First-principles data

cubic PdZrCa2O6 [#225], at the lattice parameters of Ba2ZrPdO6 by PBEsol => computed electronic band gap 1.16 eV
orthorhombic InAg2F5 [#63], biaxial ε∥ = +1%, (010) plane by GW (G₀W₀@HSE06) => computed electronic band gap 4.65 eV
CrB-type niobium monoboride, biaxial ε∥ = +1.5%, (001) plane by AM05 => computed electronic band gap 0.00 eV; vs lab value: unstrained NbB (B_f, Cmcm): band gap = 0 eV (a metal, no gap)
hexagonal PbHOBr [#186] by r2SCAN => computed electronic band gap 3.36 eV
Cu2BiInSe4 [I-42m] by PBE0 => computed electronic band gap 1.94 eV
triclinic Zn5Te2SSe2 [#1], P1 chemical order, 39% hetero-pairs by r2SCAN => computed electronic band gap 1.63 eV
Ca2LaNbO6 [C2/m] by HSE06 => computed electronic band gap 4.54 eV
triclinic Ta2AgNaN4 [#1], at 2 gigapascals by HSE06 => computed electronic band gap 2.58 eV
monoclinic C18H10Br2N2O4 [#14], at 2 gigapascals by r²SCAN+D3(BJ) (remark: doubtful: the cell's symmetry or starting geometry may have kept it from a lower structure) => computed electronic band gap 0.00 eV
rhombohedral GaZnCu2Y4 [#166] by r2SCAN => computed electronic band gap 0.00 eV
monoclinic Bi6Se5 [#12] by PBEsol => computed electronic band gap 0.00 eV
36H-silicon carbide [#156] by TASK => computed electronic band gap 2.51 eV; vs lab value: SiC (4H, P63mc): band gap = 3.26 eV (below 5 K)
tetragonal PtCoFe9Mn [#139], I4/mmm chemical order, 0% hetero-pairs by BEEF-vdW => computed electronic band gap 0.00 eV
rhombohedral lutetium(III) selenide [#148] by TASK => computed electronic band gap 2.99 eV
orthorhombic CoRhIrV [#47], at 4 gigapascals by r²SCAN+rVV10 => computed electronic band gap 0.00 eV
pyrite-type GeN2 [Pa-3], -2% uniaxial strain along [111] by HSE06 => computed electronic band gap 4.15 eV
rhombohedral ZnMgSSe [#160], biaxial ε∥ = -1%, (10-10) plane by HSE06@PBE => computed electronic band gap 2.99 eV
hexagonal Ni5Lu [#191] by HSE06 => computed electronic band gap 0.00 eV
Ca2TeF2 [P-3m1], -0.5% biaxial strain in the (11-20) plane by DD-r²SCANH => computed electronic band gap 3.28 eV
Au2Pb3 [P63/mmc] by r2SCAN => computed electronic band gap 0.00 eV
monoclinic Ga6PAs5 [#5], +1% [100] uniaxial strain by DD-RSH-CAM => computed electronic band gap 1.49 eV
tetragonal Zn2Fe2LaC [#123], at the lattice parameters of LaRu2Zn2C by r2SCAN => computed electronic band gap 0.00 eV
rhombohedral Hf3Sc5C8 [#166] by r2SCAN => computed electronic band gap 0.00 eV
tetragonal CrLaCl2F4 [#139], moments aligned ferromagnetically by HSE06 => computed electronic band gap 4.07 eV